the gas-phase dissociation SiMe2(NEtMe)⁻ → SiMe(NEtMe) + CH3⁻ was studied in ωB97M-V//ωB97X-D3(BJ) (remark: not checked against measurements), where its D(0 K) equals 2.82 eV.
A surface Ta atom (bonded to 4 N, and to N of the adsorbate; 0.6 Å below the adsorbate-free surface's top heavy atom) beside reacted trisilylamine (split into SiH2 (on N and Ta), 3 × H (on Ta) and H4NSi2 (on N and Ta)) on bare cubic TaN(100), distorted (coverage 0.65 per nm²) was studied in RPBE ΔSCF on r2SCAN+rVV10 geometries (remark: its lab check passed, but had no case like this; the thin slab distorts; the surface is metastable, as it has a lower form; the slab is probably too thin, so it may be 0.4 eV off; its calibration, in a metal, may not carry over; other products may be lower), where its Fermi-referenced Ta 4f7/2 XPS binding energy calibrated to a single measured peak equals 23.47 eV.
Within DFT (r2SCAN), C on O's site next to interstitial H in monoclinic HfO2 (P21/c) (charge -1, at a 4-fold site of O, C1 symmetry, atom: the defect's C, with 1 H, 4 Hf and 3 O as neighbours) is found to have an Einstein wavenumber ν̃_E in the stiffest direction with the remaining atoms held fixed of 1019 1/cm, a single-atom vibrational frequency along the axis of intermediate stiffness with all other atoms frozen of 727 1/cm and a single-atom vibrational frequency in the softest direction with all other atoms frozen of 571 1/cm.
The point defect Cu_{Ti} in rutile (TiO₂) (charge -1, spin 1, about D2h symmetry, nucleus: Cu with 6 O at 1.99 Å, part of the defect and with the most spin) was studied in DD-PBE0 on HSE06 geometries (remark: transition-metal guests' couplings missed their lab check; the orbital term is left out, and may be large), where its ⁶³Cu anisotropic HFCC T with A∥ = A_iso + 2T equals -16.2 MHz.
Within DFT (r2SCAN), an added Sb atom in a-SiN:H (H content 20 at.%) (for q = 0, averaged over cells with only the lowest-energy site of each counted) (remark: the glass is a bond-switching model) is found to have a Bader effective charge of Sb, positive for electron loss of 0.34 e and a N↑ − N↓ of 1 μ_B.
wurtzite GaN alloyed with Gd at 8.33% of the cation sites ((0001) film, -2% epitaxial strain, one Ga₄₄Gd₄N₄₈ SQS supercell) was studied in r2SCAN+rVV10 (remark: not checked against measurements), where its thickness-extensional coupling factor squared, k_t² equals 1.3 %.
intermetallic ScCu₂ (I4/mmm) was studied in r2SCAN + Boltzmann transport (remark: this method missed its lab check), where its electron-phonon resistivity at 673 K along [100] equals 27.7 micro-ohm cm, its phonon-limited electrical resistivity along c at 673 K equals 35.0 micro-ohm cm and its ρph,avg at 673 K (average over directions) equals 29.8 micro-ohm cm.
an O vacancy near the interface of amorphous Al2O3 on amorphous SiO2 (0.6 Å into the amorphous Al2O3 from interface 1, total charge +2, reaction: H in the O vacancy + H on a nearby anion → the vacancy + H2) was studied in r2SCAN + harmonic transition-state theory (remark: one path at one site in one model; the H2 is bound to the site; only H's modes are counted; no tunnelling; not checked against measurements), where its H/D KIE for the forward step at 125 °C equals 3.9, its H/D KIE for the forward step at 400 °C equals 2.3, its kr,H/kr,D at 125 °C equals 1.9 and its kr,H/kr,D at 400 °C equals 1.7.
Al₃Ta on Al-terminated Al₃Ta(110) (thermal ALD, pulse order: TaF₅, Al(CH₃CH(CH₂)CH₃)3) (doses: 10 Pa for 2 s then 100 Pa for 10 s, with 5 s purges) was studied in a mean-field microkinetic model on optB88-vdW//rev-vdW-DF2 (worse than guessing on published processes) (remark: this model missed its lab check; the cycles deposit an excess of the co-reactant's metal, off the film's composition; the amount may depend on the film's assumed reach; the co-reactant alone keeps depositing its own metal; the outcome rests on a by-product's vapour pressure, which is very unsure; the cycles swing, perhaps falsely, and their mean is taken), where its net growth per cycle (GPC) of Al at 300 °C equals 7800 atoms/nm² and its net growth per cycle (GPC) of Ta at 300 °C equals 0.89 atoms/nm².
The vacancy-mediated Au self-diffusion jump in intermetallic AuAl (P2₁/m) (atom moves 3.1 Å from the 2e gold site (shortest contact 2.61 Å, with Al) to the 2e gold site (shortest contact 2.59 Å, with Al), a shift of (-0.12, 0, -0.48) in direct coordinates, unit cell with β = 92°) was studied in DFT (PBEsol) (remark: not checked against measurements), where its migration barrier equals 1.30 eV and its energy barrier for the reverse jump equals 1.21 eV.
Within PBEsol Born charges, the cell's unreacted O-H bonds (4, held in place) around the step O-H* + SiHCl3 → O-SiHCl2* + HCl on amorphous SiO₂ with a surface OH density of 4.1 nm⁻² (A_cell = 1.5 nm²) (remark: not checked against measurements; one small patch, and a learned potential made the glass; the product may have lower forms; rough, from few k-points) is found to have a total integrated IR intensity of their stretching bands after the step (out-of-plane polarization) of 37 km/mol.
Within r2SCAN+rVV10, a free-standing (001) film of 4 cation layers cut from polar orthorhombic (Pca21) ZrO2 (polar axis c, with 1 × (F⁻ added on the positive face and O replaced by F on the negative face) per 27 Å² cell) (remark: not checked against measurements) is found to have a polar displacement at the film centre normalised to bulk, projected on the bulk polarisation direction of 113 %, an in-plane cation–anion polar displacement magnitude δ∥ at the film center of 0.036 Å and a polar displacement Δz (cation minus anion) in the central layers of the slab, toward the positive surface of 0.327 Å.
Within r2SCAN on r2SCAN+rVV10 geometries, a C atom (in CH3; bonded to 3 H, and to Al of the surface) of reacted SiMe3(OMe) (split into C3H9OSi (on Al and O) and CH3 (on Al)) on clean α-Al₂O₃(0001) surface (0.73 nm⁻² coverage) (remark: other products may be lower) is found to have a ground-state Bader charge of C of -0.67 e, a Bader charge of C with the core hole (hole charge included) of -1.33 e and a core-hole-induced increase in the adsorbate's Bader electron count (overestimates CT) of 0.16.
monoclinic ZrO₂, space group P21/c, with In on 6.25% and Nb on 6.25% of cation sites (zero external stress, random alloy modelled by one Zr₂₈In₂Nb₂O₆₄ SQS) was studied in DFT (PBEsol) (remark: not checked against measurements), where its calculated band gap (counting any defect levels) equals 3.08 eV.
Within HSE06 on r2SCAN+rVV10 geometries, zinc blende GaN doped with 12.5% Sc on the cation sites (zero external stress, random alloy modelled by one Ga₄₂Sc₆N₄₈ SQS) (remark: not checked against measurements) is found to have a valence-band maximum relative to that of the wurtzite phase, aligned at the anions of -0.06 eV and a CBM relative to wurtzite CBM (aligned at the anions) of -0.16 eV.
Within CCSD(T)//ωB97X-D3(BJ), the H-loss channel forming SiBrI⁻ in DEA to gaseous SiHBrI (remark: not checked against measurements) is found to have an Eth (thermochemical, 0 K) of 0.43 eV.
Within rev-vdW-DF2, single Sn atom on freestanding monolayer 1H-TaS₂ with a V_Ta defect (at the global minimum of the potential energy surface) is found to have a distance from the sheet's mid-plane of 0.01 Å, a Bader effective charge of Sn, positive for electron loss of 1.32 e, a Hirshfeld atomic spin moment, Sn of 0.00 μ_B, a N↑ − N↓ of 0 μ_B, a nearest-neighbour Sn–S distance of 2.60 Å and a nearest-neighbour Sn–Ta distance of 3.43 Å.
Interstitial He diffusion in Rh (Fm3̄m) (p(He) = 1 bar, dilute-solution approximation, compound formation neglected) was studied in r2SCAN + harmonic transition-state theory (remark: not checked against measurements; rough, as the barrier is comparable to kT), where its common logarithm of the permeability coefficient in atoms per metre per second at 100 °C equals -55.2, its common logarithm of the permeability coefficient in atoms per metre per second at 400 °C equals -23.4 and its common logarithm of the permeability coefficient in atoms per metre per second at 800 °C equals -8.6.
The recoil ejection of Br from the surface of (2×1)-reconstructed Si(100) surface with one H per dimer atom, of which 3.4 per nm² are then replaced with Br (topmost Br, bonded to 1 surface Si atom, initial velocity along the outward normal, 1.18 nm² supercell, T = 0 K) was studied in DFT (r2SCAN) (remark: Bader's method divides the host's own bonds unreliably), where its mean Bader charge on the bonded Si neighbors before the kick equals 0.52 e.
wurtzite GaN with Sc on 50% of the cation sites, with the dopants filling whole columns along c (stress-free, Ga24Sc24N48 cell, single domain) was studied in DFT (PBEsol) (remark: the same calculation in r2SCAN+rVV10 missed its lab check), where its piezoelectric coefficient d33 equals 31.0 pm/V, its piezoelectric coefficient d31 equals -11.2 pm/V, its piezoelectric coefficient d15 equals -2.9 pm/V and its effective thin-film piezoelectric constant d33,f, clamped in plane, along c equals 14.05 pm/V.
an isolated V⁰–Y⁰ atom pair (lowest-lying state found, central collision (b = 0), energy in the centre-of-mass frame) was studied in scalar-relativistic CCSD(T) (remark: not checked against measurements; less sure, as one determinant describes the pair poorly), where its turning-point distance for a collision energy of 1 eV equals 1.833 Å and its turning-point distance for a collision energy of 3 eV equals 1.698 Å.
Within ωB97M-V/C-PCM//B3LYP-D4, the aqueous cleavage of the Si-H bond of SiH(SiH3)2-H (a cluster model of silicon) by F⁻ (no further explicit waters, etchant at 1 mol/L) (remark: this method missed its lab check; with so few waters the separated reactants lie too high, so the etchant seems too reactive) is found to have a complexation free energy at 25 °C (reactant complex minus separated reactants) of 15.7 kJ/mol and a free energy of the product complex with respect to the isolated reactants at 25 °C of 60.3 kJ/mol.
Within HSE06-D3(BJ)//r2SCAN+rVV10, bis(tert-butylimido)bis(dimethylamido)molybdenum adsorbed on a full inhibitor layer of butanal (bound by butanal → C4H8O*; 0.9 per nm²) on amorphous Si₃N₄ with surface densities of 4.3 NH₂ and 4.3 NH per nm² (slab cell with a surface area of 1.16 nm²) (remark: not checked against measurements; crowded by its periodic images; one patch of a glass that a learned potential made; the slab has a lower form) is found to have an adsorption energy for molecular (undissociated) adsorption, negative if favourable of -1.33 eV.
Within optB88-vdW//r2SCAN+rVV10, MoOCl4 adsorbed on a full inhibitor layer of acetylacetone (enol) (bound by Hacac → C5H7O2* + ½ H2; 3.4 per nm²), less one molecule per cell, on TiN(100) (clean surface) (slab cell with a surface area of 1.78 nm²) (remark: not checked against measurements; its electronic state is in doubt) is found to have an adsorption energy for molecular (undissociated) adsorption, negative if favourable of -2.85 eV.